DFT results

Crystal	Case	Functional	Remark	Result
amorphous In-Ga-Zn oxide (In:Ga:Zn = 10:1:1)	In atom (with a share of the trapped electrons; neighbours O at 2.11, 2.15, 2.17 and 2.23 Å; nearest metal In at 2.93 Å; 2.76 Å from the defect) at interstitial H (charge -1; as a hydroxyl; nearest metals In at 2.5 Å, In at 2.7 Å, In at 2.8 Å, Ga at 2.8 Å and Ga at 2.9 Å)	LAK on r2SCAN geometries	such values missed their lab check, which had only other elements; a learned potential made the glass; it may ionize in a larger cell; metals trap two of the electrons, and in HSE06 such forms are almost never as stable as charge +1	quadrupole coupling constant C_Q of ¹¹⁵In -161 MHz; electric field gradient asymmetry parameter 0.79
amorphous mixed oxide of indium, gallium and zinc in the atomic proportions 5:1:6	In atom (bonded to 5 O at 2.10 to 2.22 Å), defect-free quenched configuration #7	r2SCAN with semicore states	such values missed their lab check, which had only other elements; a learned potential made the glass	quadrupole coupling constant C_Q of ¹¹⁵In 182 MHz
a-InZnO (In:Zn = 2:1)	In atom (bonded to 5 O; 3.27 Å from the defect) at an O vacancy with one H 2.8 Å away (charge -1; as H on metal; the missing O was bonded to 3 In; the metals nearest to the vacant site are In at 1.4 Å, Zn at 2.0 Å, Zn at 2.4 Å, In at 2.5 Å and Zn at 3.2 Å)	HSE06 on r2SCAN geometries	such values missed their lab check, which had only other elements; a learned potential made the glass; the structure isn't a minimum in HSE06; it may ionize in a larger cell; metals trap two of the electrons, and in HSE06 such forms are almost never as stable as charge +1; the sign means little, as η is near 1	quadrupole coupling constant C_Q of ¹¹⁵In 194 MHz
a-InZnO (In:Zn = 5:1)	In atom (bonded to 6 O; 2.63 Å from the defect) at interstitial H (charge +1; as a hydroxyl; nearest metals In at 2.5 Å, In at 2.6 Å, In at 2.7 Å, In at 2.8 Å and In at 3.2 Å)	HSE06 on r2SCAN geometries	such values missed their lab check, which had only other elements; a learned potential made the glass; the sign means little, as η is near 1	quadrupole coupling constant C_Q of ¹¹⁵In -175 MHz
amorphous mixed oxide of indium, gallium and zinc in the atomic proportions 1:3:2	In atom (bonded to 5 O; 3.60 Å from the defect) at interstitial H (charge +1; as a hydroxyl; nearest metals Ga at 2.5 Å, Ga at 2.5 Å, Ga at 3.3 Å, Zn at 3.4 Å and Ga at 3.5 Å)	LAK on r2SCAN geometries	such values missed their lab check, which had only other elements; a learned potential made the glass	quadrupole coupling constant C_Q of ¹¹⁵In -138 MHz
amorphous mixed oxide of indium, gallium and zinc in the atomic proportions 4:1:1	In atom (bonded to 7 O at 2.09 to 2.50 Å), defect-free quenched configuration #6	LAK on r2SCAN geometries	such values missed their lab check, which had only other elements; a learned potential made the glass	quadrupole coupling constant C_Q of ¹¹⁵In -234 MHz
a-InGaO (In:Ga = 3:1)	In atom (with a share of the trapped electrons; neighbours O at 2.09, 2.15 and 2.32 Å; nearest metal In at 2.85 Å; 3.81 Å from the defect) at interstitial H (charge -1; as a hydroxyl; nearest metals In at 2.5 Å, In at 2.5 Å, In at 2.6 Å, In at 2.8 Å and In at 3.2 Å)	HSE06 on r2SCAN geometries	such values missed their lab check, which had only other elements; a learned potential made the glass; metals trap two of the electrons, and in HSE06 such forms are almost never as stable as charge +1; includes a lasting rearrangement of the glass	quadrupole coupling constant C_Q of ¹¹⁵In 365 MHz; electric field gradient asymmetry parameter 0.09
a-In2O3	In atom (bonded to 6 O; 3.54 Å from the defect) at interstitial H (charge -1; as a hydroxyl; nearest metals In at 2.6 Å, In at 2.7 Å, In at 2.7 Å, In at 2.9 Å and In at 3.5 Å)	r2SCAN	such values missed their lab check, which had only other elements; a learned potential made the glass; it may ionize in a larger cell; metals trap two of the electrons, and in HSE06 such forms are almost never as stable as charge +1; includes a lasting rearrangement of the glass	quadrupole coupling constant C_Q of ¹¹⁵In 97 MHz; electric field gradient asymmetry parameter 0.77
amorphous mixed oxide of indium, gallium and zinc in the atomic proportions 3:1:1	In atom (bonded to 5 O; 3.32 Å from the defect) at an O vacancy with one H 2.7 Å away (charge -1; as H on metal; the missing O was bonded to 2 In and 1 Ga; the metals nearest to the vacant site are In at 1.5 Å, Ga at 1.7 Å, In at 2.9 Å, Zn at 3.2 Å and In at 3.3 Å)	HSE06 on r2SCAN geometries	such values missed their lab check, which had only other elements; a learned potential made the glass; metals trap two of the electrons, and in HSE06 such forms are almost never as stable as charge +1; includes a lasting rearrangement of the glass	quadrupole coupling constant C_Q of ¹¹⁵In 165 MHz
a-InGaO (In:Ga = 1:2)	In atom (neighbours O at 2.10, 2.19, 2.20, 2.26 and 2.30 Å; H at 1.80 Å; nearest metal Ga at 3.03 Å; 1.8 Å from the defect) at an O vacancy with one H 2.3 Å away (charge -1; as H on metal; the missing O was bonded to 1 In and 3 Ga; the metals nearest to the vacant site are Ga at 1.6 Å, Ga at 1.7 Å, Ga at 2.3 Å, In at 2.7 Å and Ga at 3.3 Å)	HSE06 on r2SCAN geometries	such values missed their lab check, which had only other elements; a learned potential made the glass; metals trap two of the electrons, and in HSE06 such forms are almost never as stable as charge +1	quadrupole coupling constant C_Q of ¹¹⁵In -259 MHz; electric field gradient asymmetry parameter 0.77
amorphous In-Ga-Zn oxide (In:Ga:Zn = 2:1:3)	In atom (bonded to 6 O at 2.07 to 2.48 Å), defect-free, quenched sample 5	r2SCAN with semicore states	such values missed their lab check, which had only other elements; a learned potential made the glass	quadrupole coupling constant C_Q of ¹¹⁵In 190 MHz
amorphous In-Ga-Zn oxide (In:Ga:Zn = 3:2:1)	In atom (bonded to 5 O at 2.11 to 2.27 Å), defect-free, quenched sample 7	r2SCAN with semicore states	such values missed their lab check, which had only other elements; a learned potential made the glass	quadrupole coupling constant C_Q of ¹¹⁵In 204 MHz
amorphous mixed oxide of indium, gallium and zinc in the atomic proportions 2:3:1	In atom (bonded to 5 O; to 6 O without the defect; 2.36 Å from the defect) at an O vacancy holding one H (charge -1; as H on metal; the missing O was bonded to 2 In and 1 Ga; nearest metals In at 1.6 Å, Ga at 2.4 Å, In at 2.4 Å, Ga at 2.8 Å and Zn at 3.1 Å)	HSE06 on r2SCAN geometries	such values missed their lab check, which had only other elements; a learned potential made the glass; metals trap two of the electrons, and in HSE06 such forms are almost never as stable as charge +1	quadrupole coupling constant C_Q of ¹¹⁵In 218 MHz
a-InZnO (In:Zn = 1:2)	In atom (bonded to 5 O; 3.37 Å from the defect) at interstitial H (charge +1; as a hydroxyl; nearest metals Zn at 2.5 Å, Zn at 2.5 Å, Zn at 2.7 Å, Zn at 2.7 Å and In at 2.8 Å)	LAK on r2SCAN geometries	such values missed their lab check, which had only other elements; a learned potential made the glass	quadrupole coupling constant C_Q of ¹¹⁵In 238 MHz
a-InGaO (In:Ga = 2:1)	In atom (bonded to 7 O; 3.94 Å from the defect) at an O vacancy holding one H (charge +1; as H on metal; the missing O was bonded to 4 In; nearest metals In at 2.0 Å, In at 2.2 Å, In at 2.3 Å, In at 2.6 Å and In at 3.6 Å)	LAK on r2SCAN geometries	such values missed their lab check, which had only other elements; a learned potential made the glass; the sign means little, as η is near 1	quadrupole coupling constant C_Q of ¹¹⁵In -285 MHz
amorphous mixed oxide of indium, gallium and zinc in the atomic proportions 1:4:1	In atom (bonded to 4 O at 2.00 to 2.09 Å), defect-free quenched configuration #6	r2SCAN with semicore states	such values missed their lab check, which had only other elements; a learned potential made the glass	quadrupole coupling constant C_Q of ¹¹⁵In 206 MHz